Computed values

CaPt4Al6 (space group P-6m2), Ge substituting for Al (5-fold site), 1 in 18; r2SCAN; substitution energy 1.0 eV
tetragonal Ba₃Fe₂SnO₉ (space group P4/mmm), Zn(Fe), 1/4 substitution; HSE06 (remark: doubtful: the cell isn't fully relaxed); substitution energy 2.2 eV
AA-stacked graphite (carbon), B(C), 1/36 substitution; rev-vdW-DF2; substitution energy 1.1 eV
WC-type ruthenium monoboride, Co(Ru), 1/18 substitution; r2SCAN; substitution energy 1.1 eV
L12 TaRh3 (space group Pm-3m), Pd substituting for Ta, 1 in 8; PET-OMat-S (machine-learned potential); substitution energy 3.2 eV
alpha-GeTe (space group R3m), Nb substituting for Ge, 1 in 27; PET-OMat-S (machine-learned potential); substitution energy 0.9 eV
monoclinic BiSb₃Se₆ (space group P2₁/m), Br(Se) (site 4 of 6), 1/24 substitution; HSE06 (remark: doubtful: it includes the strain energy of another functional's geometry); substitution energy 0.3 eV
orthorhombic CaZnO₂ (space group Pnma), Bi(Ca), 1/8 substitution; HSE06; substitution energy 6.7 eV